First-principles data

hexagonal Ti7Nb2 in P-6m2, hexagonal; r2SCAN (remark: doubtful: it includes the strain energy of another functional's geometry); ΔH_f: 0.03 eV/atom
Ag2In in P63/mmc; RPBE; electronic density of states near the Fermi level (within about 0.2 eV): 0.224 states/eV per atom
orthorhombic ordered AgTa0.5Nb0.5S3 in Pmc21, orthorhombic; rev-vdW-DF2; atomic volume: 22.2 Å^3/atom
cubic Cs2KInI6 in Fm-3m, cubic, biaxially strained by +2.4% in the (001) plane; PBE; calculated minimum direct band gap: 1.255 eV
Cs2Al2SO3 in R-3m; PBE; atomic volume: 21.0 Å^3/atom
monoclinic ordered Si0.5Ge0.375Sn0.125 in Cm, monoclinic; PBE; calculated band gap: 0.15 eV
InOCl, two-dimensional crystal, under an in-plane biaxial strain of -1.2%; optB88-vdW (remark: without LO-TO splitting); highest Γ-point phonon frequency: 648 cm⁻¹
ordered AlSe0.5S0.5, two-dimensional crystal, under an in-plane biaxial strain of +1.5%; RPBE; electron affinity χ: 3.85 eV
AuSbS2 in P3m1; PW91; calculated band gap: 0.17 eV
monoclinic ordered Ge0.625Si0.375 in Cm, monoclinic, under biaxial strain of +3% in the (001) plane, other dimensions fixed; r2SCAN; average in-plane stress (tensile positive): 5.331 GPa
TaSn3Se8, two-dimensional crystal, under an in-plane biaxial strain of +3%; r2SCAN+rVV10 (remark: doubtful); electronic density of states near the Fermi level (within about 0.2 eV): 0.253 states/eV per atom
tetragonal Pb2GaSbO6 in P4/mmm, tetragonal, biaxially strained by +2% in the (100) plane; PBEsol; atomic volume: 12.8 Å^3/atom
AgSb2 in P21/c; PET-OMAD-S (machine-learned potential); ΔH_f: 0.13 eV/atom
trigonal ordered Sn0.25Ge0.75 in P3m1, trigonal, +2.4% axial strain in the [0001] direction; PET-OMAD-S (machine-learned potential); atomic volume: 26.0 Å^3/atom
Mn2GaAl in Pmmm; r2SCAN; net magnetization: 1.34 μB per atom
RbFe2S3 in Cmcm, +0.8% uniaxial strain along [100]; r2SCAN; net magnetization: 0.83 μB per atom